crystal, symmetry, system, functional, electron affinity [eV]
(11-20) BeBaPH surface, P3m1, thickness t = 9.9 Å, r²SCAN+D4, 2.09
SiAs (silicon monoarsenide), -, "neutral Si-site vacancy (V_Si) (site 2 of 3) in a sheet, supercell of 36 atoms", mBEEF, 4.86
Pb2O3 (dilead trioxide), -, "(001) slab, around 9 angstroms thick, outermost lead swapped out for germanium", HISS, 5.43
(110) TlLiSe2 surface, I-42d, thickness t = 6.3 Å, vdW-DF3-opt1, 4.65